Formula	Case	Method	Remark	ω_harm [cm⁻¹]
low-cristobalite SiO₂(101) (single-silanol coverage: 4.9 nm⁻²)	band of the rock of CH3 bonded to N (mixed with the antisymmetric deformation of CH3 bonded to N; the highest in wavenumber of 3 such; one mode per cell) at the reacting site before the step O-Hf(C5H5)(NMe2)(OH)* + H2O → O-Hf(C5H5)(OH)2* + HNMe2 (earlier: HfCp(NMe2)3 binds at O-H and loses NMe2 as HNMe2, then H2O replaces the grafted group's NMe2 with OH, releasing HNMe2), A_cell = 1.6 nm²	r2SCAN+rVV10	such values missed their lab check in r2SCAN+rVV10	1274